{"compound": "Zn₂₇Se₂₆ (331)", "space_group": "F-43m, #216", "method": "r²SCAN", "surface energy [J m⁻²]": 0.5}
{"compound": "InAlO3", "space_group": "P63mc", "system": "(20-21) surface", "method": "r²SCAN", "remark": "may be polar", "surface energy [J m⁻²]": 1.5}
{"compound": "MgAu₂Ga (10-11)", "space_group": "P6₃/mmc, #194", "system": "a different cut", "method": "r²SCAN", "surface energy [J m⁻²]": 1.0}
{"compound": "SiB₆CP₆ (01-15)", "space_group": "R3m, #160", "method": "r²SCAN+rVV10", "remark": "may be polar", "surface energy [J m⁻²]": 2.5}
{"compound": "Ru₃Ge (11-20)", "space_group": "P6₃/mmc, #194", "method": "r²SCAN", "remark": "perhaps lowered by a distortion", "surface energy [J m⁻²]": 1.8}
{"compound": "ordered BeSe₀.₇₅S₀.₂₅ (10-10)", "space_group": "P6₃mc, #186", "method": "r²SCAN", "surface energy [J m⁻²]": 0.5}
{"compound": "SrLaCuTiO6", "space_group": "P2/c", "system": "(010) surface", "method": "r²SCAN", "surface energy [J m⁻²]": 1.2}
{"compound": "Hg₃Cd₈TcTe₈Se₄ (101)", "space_group": "Cm, #8", "method": "r²SCAN+rVV10", "remark": "may be polar", "surface energy [J m⁻²]": 0.4}
{"compound": "InSnO2", "space_group": "R-3m", "system": "(10-11) surface", "method": "RPBE", "surface energy [J m⁻²]": 0.3}
{"compound": "K₃Na₃Ge₄O (10-11)", "space_group": "P6₃mc, #186", "method": "r²SCAN", "surface energy [J m⁻²]": 0.3}
{"compound": "CuInTe₂ (201)", "space_group": "P4₁2₁2, #92", "method": "r²SCAN+rVV10", "remark": "perhaps lowered by a distortion", "surface energy [J m⁻²]": 0.4}
{"compound": "YbBO3", "space_group": "R-3c", "system": "(10-14) surface", "method": "r²SCAN", "surface energy [J m⁻²]": 0.9}